{"compound": "Ni5AgZn6", "space_group": "Cmmm", "method": "r2SCAN", "plasma energy ħω_p [eV]": 6.31, "rms electron group velocity at EF [×10⁵ m/s]": 8.11, "ρ0λ product [×10⁻¹⁶ Ω m²]": 10.5, "lowest free-carrier plasma energy [eV]": 5.40, "highest plasma frequency ωp in any direction [eV]": 7.77, "ρλ along the most favorable axis [×10⁻¹⁶ Ω m²]": 7.08}
{"compound": "Ti6NiPt5", "space_group": "No. 12", "method": "r2SCAN", "plasma energy ħω_p [eV]": 4.43, "rms electron group velocity at EF [×10⁵ m/s]": 4.20, "ρ0λ product [×10⁻¹⁶ Ω m²]": 11.3, "lowest free-carrier plasma energy [eV]": 3.88, "highest plasma frequency ωp in any direction [eV]": 4.99, "ρλ along the most favorable axis [×10⁻¹⁶ Ω m²]": 9.42}
{"compound": "PdZn2Al6", "space_group": "No. 71", "method": "r2SCAN", "plasma energy ħω_p [eV]": 6.06, "rms electron group velocity at EF [×10⁵ m/s]": 9.80, "ρ0λ product [×10⁻¹⁶ Ω m²]": 14.3, "lowest free-carrier plasma energy [eV]": 5.32, "highest plasma frequency ωp in any direction [eV]": 6.46, "ρλ along the most favorable axis [×10⁻¹⁶ Ω m²]": 12.6}
{"compound": "Ca6PtTe2", "space_group": "No. 189", "method": "r2SCAN+rVV10", "plasma energy ħω_p [eV]": 0.97, "rms electron group velocity at EF [×10⁵ m/s]": 1.53, "ρ0λ product [×10⁻¹⁶ Ω m²]": 88.2, "lowest free-carrier plasma energy [eV]": 0.92, "highest plasma frequency ωp in any direction [eV]": 0.99, "ρλ along the most favorable axis [×10⁻¹⁶ Ω m²]": 83.7}
{"compound": "Ti3CoAl2C", "space_group": "Fd-3m", "method": "r2SCAN", "plasma energy ħω_p [eV]": 1.62, "rms electron group velocity at EF [×10⁵ m/s]": 1.12, "ρ0λ product [×10⁻¹⁶ Ω m²]": 24.1}
{"compound": "LaGa6", "space_group": "No. 125", "method": "r2SCAN", "plasma energy ħω_p [eV]": 3.99, "rms electron group velocity at EF [×10⁵ m/s]": 8.89, "ρ0λ product [×10⁻¹⁶ Ω m²]": 29.6, "lowest free-carrier plasma energy [eV]": 2.81, "highest plasma frequency ωp in any direction [eV]": 4.46, "ρλ along the most favorable axis [×10⁻¹⁶ Ω m²]": 24.6}
{"compound": "Ca3Au2Zn3", "space_group": "No. 63", "method": "r2SCAN", "plasma energy ħω_p [eV]": 3.54, "rms electron group velocity at EF [×10⁵ m/s]": 4.32, "ρ0λ product [×10⁻¹⁶ Ω m²]": 18.8, "lowest free-carrier plasma energy [eV]": 2.27, "highest plasma frequency ωp in any direction [eV]": 4.19, "ρλ along the most favorable axis [×10⁻¹⁶ Ω m²]": 13.3}
{"compound": "HfNbMoAl", "space_group": "No. 216", "method": "r2SCAN", "plasma energy ħω_p [eV]": 1.23, "rms electron group velocity at EF [×10⁵ m/s]": 3.46, "ρ0λ product [×10⁻¹⁶ Ω m²]": 126}
{"compound": "Y4MgRh3O12", "space_group": "No. 2", "method": "r2SCAN", "plasma energy ħω_p [eV]": 1.02, "rms electron group velocity at EF [×10⁵ m/s]": 1.15, "ρ0λ product [×10⁻¹⁶ Ω m²]": 58.8, "lowest free-carrier plasma energy [eV]": 0.60, "highest plasma frequency ωp in any direction [eV]": 1.33, "ρλ along the most favorable axis [×10⁻¹⁶ Ω m²]": 39.0}
{"compound": "AcThTe6", "space_group": "Amm2", "method": "r2SCAN+rVV10", "plasma energy ħω_p [eV]": 5.52, "rms electron group velocity at EF [×10⁵ m/s]": 13.5, "ρ0λ product [×10⁻¹⁶ Ω m²]": 21.9, "lowest free-carrier plasma energy [eV]": 0.23, "highest plasma frequency ωp in any direction [eV]": 6.76, "ρλ along the most favorable axis [×10⁻¹⁶ Ω m²]": 14.6}
{"compound": "SrCu2BSe4", "space_group": "No. 121", "method": "r2SCAN", "plasma energy ħω_p [eV]": 2.18, "rms electron group velocity at EF [×10⁵ m/s]": 2.52, "ρ0λ product [×10⁻¹⁶ Ω m²]": 29.4, "lowest free-carrier plasma energy [eV]": 2.05, "highest plasma frequency ωp in any direction [eV]": 2.23, "ρλ along the most favorable axis [×10⁻¹⁶ Ω m²]": 27.7}
{"compound": "La3Ga8Al3", "space_group": "No. 71", "method": "r2SCAN", "plasma energy ħω_p [eV]": 3.77, "rms electron group velocity at EF [×10⁵ m/s]": 6.45, "ρ0λ product [×10⁻¹⁶ Ω m²]": 24.1, "lowest free-carrier plasma energy [eV]": 3.36, "highest plasma frequency ωp in any direction [eV]": 4.13, "ρλ along the most favorable axis [×10⁻¹⁶ Ω m²]": 21.5}
{"compound": "Mg2PtAu", "space_group": "P4/mmm", "method": "r2SCAN", "plasma energy ħω_p [eV]": 7.31, "rms electron group velocity at EF [×10⁵ m/s]": 11.5, "ρ0λ product [×10⁻¹⁶ Ω m²]": 11.0, "lowest free-carrier plasma energy [eV]": 5.25, "highest plasma frequency ωp in any direction [eV]": 8.15, "ρλ along the most favorable axis [×10⁻¹⁶ Ω m²]": 9.22}
{"compound": "Ba2SrMg9", "space_group": "No. 166", "method": "r2SCAN", "plasma energy ħω_p [eV]": 3.36, "rms electron group velocity at EF [×10⁵ m/s]": 4.13, "ρ0λ product [×10⁻¹⁶ Ω m²]": 19.9, "lowest free-carrier plasma energy [eV]": 3.10, "highest plasma frequency ωp in any direction [eV]": 3.48, "ρλ along the most favorable axis [×10⁻¹⁶ Ω m²]": 19.2}
{"compound": "SrRhAl2", "space_group": "No. 63", "method": "r2SCAN", "plasma energy ħω_p [eV]": 4.43, "rms electron group velocity at EF [×10⁵ m/s]": 5.97, "ρ0λ product [×10⁻¹⁶ Ω m²]": 16.4, "lowest free-carrier plasma energy [eV]": 2.47, "highest plasma frequency ωp in any direction [eV]": 5.26, "ρλ along the most favorable axis [×10⁻¹⁶ Ω m²]": 12.0}
{"compound": "LaSc2Ag2", "space_group": "No. 127", "method": "r2SCAN", "plasma energy ħω_p [eV]": 3.27, "rms electron group velocity at EF [×10⁵ m/s]": 3.78, "ρ0λ product [×10⁻¹⁶ Ω m²]": 20.2, "lowest free-carrier plasma energy [eV]": 2.60, "highest plasma frequency ωp in any direction [eV]": 4.29, "ρλ along the most favorable axis [×10⁻¹⁶ Ω m²]": 13.4}